DFT results

crystal	symmetry	system	theory	remark	enthalpy of formation [eV/atom]	measured
ordered Cd0.5Mg0.5S	P-6m2	-	LDA	doubtful: it includes the strain energy of another functional's geometry	-0.82	-
SrTi2SnO6	P4/mmm	-	PBE	doubtful: it includes the strain energy of another functional's geometry	-2.66	-
La2YAl3O9	P4/mmm	-	r2SCAN	-	-3.58	-
Fe2Co3	I4/mmm	-	PBE	-	-0.04	-
Hg2SSe	P3m1	-	BLYP	-	-0.33	-
Ba2LaAg3O6	P4/mmm	-	PBEsol	-	-1.69	-
ordered Mg0.5Zn0.5Se	P3m1	-	r2SCAN	-	-1.14	-
YBiAl2O6	R32	-	MACE-MPA-0 (machine-learned potential)	-	-2.82	-
Cu2Co2N	P4/mmm	-	PET-OMat-S (machine-learned potential)	-	0.36	-
RuCoSn2	P6/mmm	-	MACE-MPA-0 (machine-learned potential)	-	-0.01	-
ordered W0.5Mo0.5Si2	P2	-	PBEsol	-	-0.48	-
CoNiRh4S8	F-43m	-	MACE-MPA-0 (machine-learned potential)	-	-0.46	-
Rh2AgCu3	Pm	-	LDA	doubtful: it includes the strain energy of another functional's geometry	0.11	-
Ba2ZrTiO6	P4/mmm	started as Pmm2	r2SCAN	-	-3.54	-
TaAl	R-3m	-	PBE	-	-0.07	TaAl (phase not stated): formation enthalpy = -19.2 kcal/mol (298 K)
SrAg2BiP	I4mm	-	PBEsol	-	-0.36	-
LiNbO3-type ZnSnO3	R3c	-	TPSS	-	-1.64	-
ZrNb2MoN4	P3m1	-	PET-OMat-S (machine-learned potential)	-	-0.90	-
Al6N3PAs2	Cm	-	r2SCAN+rVV10	doubtful: it includes the strain energy of another functional's geometry	-0.87	-
YNb	Cm	-	LAK	-	0.30	-
ordered Sc0.5Ga0.5N	P2/m	-	PET-OMAD-S (machine-learned potential)	-	-1.10	-
TiTa3Co8	P-4m2	-	PBEsol	-	-0.28	-
ordered Sc0.625Al0.375N	C2/m	-	PET-OMat-S (machine-learned potential)	-	-1.62	-
Ag2Cl3	R-3c	-	PET-OMAD-S (machine-learned potential)	-	-0.42	-
YScAl2N4	P2/m	-	PBEsol	doubtful: it includes the strain energy of another functional's geometry	-1.48	-
ordered Sr0.25Ca0.75O	R-3m	-	PBEsol	-	-2.99	-
ordered ScIn0.5Al0.5O3	R3	-	MACE-MPA-0+D3(BJ) (machine-learned potential)	-	-3.10	-
TiMo	Cmmm	-	PBE	-	-0.08	-
KBiZrTiO6	Cm	-	r2SCAN	-	-2.69	-
TaN	P63mc	-	LDA	-	-1.10	TaN (hexagonal): formation enthalpy = -251 kJ/mol, or -1.3 eV/atom (298 K)
Hg2ZnSeTe2	I-4m2	-	rSCAN	doubtful: it includes the strain energy of another functional's geometry	-0.35	-
cubic CaSnO3	-	-	LDA	-	-2.43	-